{"formula": "CH₃NC(CH₃)NCH(ads) → CH₃NC(CH₃)NC(ads) + H(ads) on the Ru(0001) surface", "xc": "optB88-vdW//rev-vdW-DF2", "remark": "not checked against measurements", "reaction energy (each species adsorbed separately) [eV]": -0.08}
{"formula": "the reaction CH2CHCC* → CHCHCC* + H* on Mo(110)", "xc": "RPBE//rev-vdW-DF2", "remark": "not checked against measurements", "reaction energy (each species adsorbed separately) [eV]": -0.28}